DFT results

According to HSE06 hybrid DFT, a Be dopant on a Ge site (Be_{Ge}) in monoclinic Cu2GeTe3 [Cm] (sublattice concentration 1/5) has a density of states N(E) averaged over approximately E_F ± 0.4 eV of 0.223 states/eV per atom.

According to HISS, a (110) film of Au4CaSc (~10 Å thick) has a density of states N(E) averaged over approximately E_F ± 0.2 eV of 0.408 states/eV per atom.

According to r2SCAN meta-GGA, the (100) facet of tetragonal Cd5OS4 [I-4m2] (8.1 Å thick layer) (remark: doubtful: the cells may differ in a second way, such as a distortion that only some of them made, so their differences needn't come from the stated change) has a VBM depth below vacuum of 6.0 eV.

At the MEAM (force field) level, tetragonal Cu4Pd5 [I4/mmm] shows a bulk modulus K of 175 GPa.

According to MACE-MPA-0 (machine-learned potential), Nb3W4Mo [P4mm] has a Voigt–Reuss–Hill shear modulus of 78.77 GPa, a VRH-averaged elastic modulus E of 215.7 GPa, a c11 of 480.1 GPa, a c12 of 199.4 GPa, a c13 of 173.6 GPa and a c33 of 429.1 GPa.

According to rVV10, orthorhombic ordered ZrI2.5Cl0.5 [Amm2] has a calculated maximum gap around the Fermi energy of 0.537 eV and a calculated electronic gap between occupied and empty levels of 0.000 eV.

At the r2SCAN meta-GGA level, orthorhombic MoSiTa [Pnma] shows a heat of formation of -0.5 eV per atom.

According to PBEsol+SOC, monoclinic MoPt2Se8V [P2] has a net magnetization of 0.1 μB per atom.

According to HSE06 hybrid DFT, Bi substituting for Te (next to 2 Cd and 2 Zn) in CdZn3Se2Te2 [Amm2] (1 in 8) has a calculated maximum gap around the Fermi energy of 0.471 eV, a calculated electronic gap between occupied and empty levels of 0.471 eV, a total spin magnetic moment of the cell of 1 Bohr magnetons and a maximum local spin moment of 0.243 Bohr magnetons.

According to r2SCAN meta-GGA, a neutral Zn antisite on the Sc site (Zn_{Sc}) (next to 3 Sc, 1 Y and 12 Zn) in trigonal Sc3YZn8 [P3m1] (36-atom supercell) has a density of states N(E) averaged over approximately E_F ± 0.4 eV of 0.632 states/eV per atom.

At the r2SCAN meta-GGA level, the (11-20) facet of trigonal AlCo [P3m1] (4.0 Å thick layer) shows a density of states N(E) averaged over approximately E_F ± 0.2 eV of 0.519 states/eV per atom, a spin polarization near the Fermi level of -15.95 % and a maximum local spin moment of 1.975 Bohr magnetons.

At the DFT (PBEsol) level, Sn4Se4S [Cm] shows a volume per atom of 26 Å^3/atom.

According to DFT-LDA, the (100) facet of tetragonal NbSiY [P4/nmm] (7.9 Å thick layer) has a vacuum work function of 3.2 eV.

According to rSCAN, monoclinic As8Mo2NbTa [Pm] has a density of states N(E) averaged over approximately E_F ± 0.4 eV of 0.332 states/eV per atom.

At the DFT (PBEsol) level, the (110) facet of tetragonal InTa3 [P4/mmm] (4.8 Å thick layer) shows a surface energy γ of 2.0 J/m^2.

At the r2SCAN meta-GGA level, the (100) facet of monoclinic AlAsGeSr2 [P21/m] (14.6 Å thick layer) shows a surface energy γ of 0.4 J/m^2.

According to HSE06 hybrid DFT, the (10-10) facet of rhombohedral InS2Te [R-3m] (4.4 Å thick layer) (remark: doubtful: it includes the strain energy of another functional's geometry) has a surface energy γ of 0.4 J/m^2.

At the EAM (force field) level, tetragonal Ag9Cu [P4/mmm] (remark: without LO-TO splitting) shows a highest-frequency Γ mode without LO–TO splitting of 197 cm⁻¹.

According to mBEEF, Cd substituting for Al (6-fold site) in Sr2CaAg2Al7 [C2/m] (1 in 21) has a density of states N(E) averaged over approximately E_F ± 0.4 eV of 0.383 states/eV per atom.

According to HSE06 hybrid DFT, rhombohedral Al3GaMn3O12Y [R-3] (remark: not the ground state) has a heat of formation of -2.6 eV per atom.

According to evGW0@PBEsol, monoclinic BiKSSe [Cm] has a calculated band gap of 2.0 eV.

At the HSE06 hybrid DFT level, a Bi dopant on a Ba site (Bi_{Ba}) in rhombohedral Ba2LaO6Ta [R-3] (sublattice concentration 1/6) shows a calculated maximum gap around the Fermi energy of 2.248 eV, a calculated electronic gap between occupied and empty levels of 1.497 eV, a total spin magnetic moment of the cell of 1 Bohr magnetons and a maximum local spin moment of 0.257 Bohr magnetons.

At the HSE06 hybrid DFT level, Ba3CaAu2O4Cl2 [Pm] shows a mean interatomic distance between barium and its 3 nearest neighbouring atoms of 2.549 Å and a mean interatomic distance between calcium and its 3 nearest neighbouring atoms of 2.315 Å.

According to r2SCAN+D3(BJ), monoclinic S10Sn2Ti2Zr [C2/m] has a harmonic mean of the directional hole effective masses of 0.919 m0.